Calculated properties

amorphous SiO2 with 4.1 OH per nm², C atom (in C8H20HfO4; bonded to 2 H, O and C; C-O 1.41 Å, C-C 1.52 Å; one of 3 alike) of reacted Hf(OEt)4 (split into C6H15HfO3 (on O) and C2H5O (on Si)), coverage 0.34 per nm² | PBEsol ΔSCF on r2SCAN+rVV10 geometries (remark: its lab check passed, but had no case like this; one small patch, and a learned potential made the glass; the surface is metastable, as it has a lower form; other products may be lower) | C 1s binding energy (referenced to the vacuum level of the adsorbate-free surface, calibrated to one measured line): 291.36 eV
Ru(0001)-p(2×2)-O (θ = 1/4, hcp sites), C atom (bonded to O and 2 C) of intact adsorbed acetone, areal coverage of 0.99 per square nanometer | RPBE ΔSCF on r2SCAN+rVV10 geometries | C 1s binding energy (referenced to the Fermi level, calibrated to one measured line): 285.71 eV
bare monoclinic-phase HfO<sub>2</sub> (-111) substrate, C atom (in C4F5; bonded to 2 C) of reacted hexafluorobutadiene (split into C4F5 (on Hf and O) and F (on Hf)), areal coverage of 0.76 per square nanometer | r2SCAN ΔSCF on r2SCAN+rVV10 geometries (remark: its lab check passed, but had no case like this; other products may be lower) | C 1s binding energy (referenced to the vacuum level of the adsorbate-free surface, calibrated to one measured line): 290.45 eV